Calculated properties

When the reaction O-Fe(C5H5)* + O3 → O-Fe(C5H5O3)* (oxidant's insertion; following O-H* + FeCp2 → O-Fe(C5H5)* + CpH; the grafted Fe is bonded to one O and one OH of the surface) on α-cristobalite SiO₂(101) terminated by 4.9 non-geminal single silanol groups per nm² (surface supercell of 1.63 nm²) is calculated with HSE06-D3(BJ)//r²SCAN+rVV10 (remark: not checked against measurements), the adsorption energy before reaction (negative if bound) is -0.26 eV, the reaction energy (from the separated reactants to the product) is -1.25 eV and the reaction energy (from the separated reactants to the product, at the best site found) is -1.12 eV.